DFT results

| compound | system | theory | remark | result |
|---|---|---|---|---|
| gaseous Cu(MeCp)2 | name: bis(methylcyclopentadienyl)copper | B2GP-PLYP-D3(BJ)//ωB97X-D3(BJ) | not checked against measurements; the double hybrid and the other functionals disagree; an electronic state is unsure | vertical photodetachment energy of the anion 3.68 eV |
| gaseous Ru(CO)2(tBu-dad) | name: dicarbonyl(1,4-di-tert-butyl-1,4-diazabutadiene)ruthenium | B2GP-PLYP-D3(BJ)//ωB97X-D3(BJ) | not checked against measurements | vertical photodetachment energy of the anion 2.26 eV |
| gaseous Fe(CO)4(PMe3) | name: tetracarbonyl(trimethylphosphine)iron | B2GP-PLYP-D3(BJ)//ωB97X-D3(BJ) | not checked against measurements; spin-contaminated | VDE (fragmented anion, loosely held together) 2.62 eV |